{"compound": "GaMe3 adsorbed on bare monoclinic HfO2(-111)", "system": "coverage 0.76 per nm², intact", "method": "r²SCAN+rVV10", "min. d(C–Hf), adsorbate C to surface Hf [Å]": 2.63, "min. d(Ga–O), adsorbate Ga to surface O [Å]": 1.94, "largest change in Ga-C bond length on adsorption [Å]": 0.125}